DFT results

compound & space group & theory & result \\
\hline
SiS$_2$ & #33 & r²SCAN & rms displacement along one axis at 298 K (Si) 0.092 Å; rms displacement along one axis at 298 K (S) 0.111 Å \\
BaTa2O6 & Pbam & r²SCAN & rms displacement along one axis at 298 K (Ba) 0.107 Å; rms displacement along one axis at 298 K (Ta) 0.059 Å; rms displacement along one axis at 298 K (O) 0.089 Å \\
galaxite (MnAl$_2$O$_4$) & - & r2SCAN+U & rms displacement along one axis at 298 K (Mn) 0.067 Å; rms displacement along one axis at 298 K (Al) 0.060 Å; rms displacement along one axis at 298 K (O) 0.066 Å \\
RbTlSiS3 & C2/m & r2SCAN+rVV10 & rms displacement along one axis at 298 K (Rb) 0.168 Å; rms displacement along one axis at 298 K (Tl) 0.170 Å; rms displacement along one axis at 298 K (Si) 0.125 Å; rms displacement along one axis at 298 K (S) 0.155 Å \\
Ba4Sb2O & I4mm & r2SCAN+rVV10 & rms displacement along one axis at 298 K (Ba) 0.119 Å; rms displacement along one axis at 298 K (Sb) 0.109 Å; rms displacement along one axis at 298 K (O) 0.120 Å \\
NiIrTeO6 & P-31c & r2SCAN+U & rms displacement along one axis at 298 K (Ni) 0.071 Å; rms displacement along one axis at 298 K (Ir) 0.056 Å; rms displacement along one axis at 298 K (Te) 0.059 Å; rms displacement along one axis at 298 K (O) 0.074 Å \\
Be(OH)$_2$ & #19 & r²SCAN & rms displacement along one axis at 298 K (Be) 0.084 Å; rms displacement along one axis at 298 K (O) 0.090 Å; rms displacement along one axis at 298 K (H) 0.145 Å \\
copper zirconium telluride (Cu$_4$ZrTe$_4$) & #121 & r2SCAN+rVV10 & rms displacement along one axis at 298 K (Cu) 0.117 Å; rms displacement along one axis at 298 K (Zr) 0.080 Å; rms displacement along one axis at 298 K (Te) 0.099 Å \\
Sm-Rh-Sn compound SmRhSn & #189 & r²SCAN & rms displacement along one axis at 298 K (Sm) 0.090 Å; rms displacement along one axis at 298 K (Rh) 0.095 Å; rms displacement along one axis at 298 K (Sn) 0.089 Å \\
barium copper silicide (BaCu$_9$Si$_4$) & #140 & r²SCAN & rms displacement along one axis at 298 K (Ba) 0.070 Å; rms displacement along one axis at 298 K (Cu) 0.081 Å; rms displacement along one axis at 298 K (Si) 0.076 Å \\
Na3ErCl6 & P21/c & r2SCAN+rVV10 & rms displacement along one axis at 298 K (Na) 0.186 Å; rms displacement along one axis at 298 K (Er) 0.122 Å; rms displacement along one axis at 298 K (Cl) 0.163 Å \\
cesium rubidium vanadium sulfide (CsRbVS$_3$) & #12 & r2SCAN+rVV10 & rms displacement along one axis at 298 K (Cs) 0.156 Å; rms displacement along one axis at 298 K (Rb) 0.153 Å; rms displacement along one axis at 298 K (V) 0.117 Å; rms displacement along one axis at 298 K (S) 0.149 Å \\
ScSe2 & C2/m & r²SCAN & rms displacement along one axis at 298 K (Sc) 0.100 Å; rms displacement along one axis at 298 K (Se) 0.103 Å \\
barium indium aluminum fluoride (BaInAlF$_6$) & #156 & r²SCAN & rms displacement along one axis at 298 K (Ba) 0.117 Å; rms displacement along one axis at 298 K (In) 0.136 Å; rms displacement along one axis at 298 K (Al) 0.098 Å; rms displacement along one axis at 298 K (F) 0.135 Å \\
Rh2Sn & Pnma & r²SCAN & rms displacement along one axis at 298 K (Rh) 0.075 Å; rms displacement along one axis at 298 K (Sn) 0.072 Å \\
Ba2Cd2O2TeSe & P3m1 & r2SCAN+rVV10 & rms displacement along one axis at 298 K (Ba) 0.107 Å; rms displacement along one axis at 298 K (Cd) 0.124 Å; rms displacement along one axis at 298 K (O) 0.114 Å; rms displacement along one axis at 298 K (Te) 0.117 Å; rms displacement along one axis at 298 K (Se) 0.110 Å \\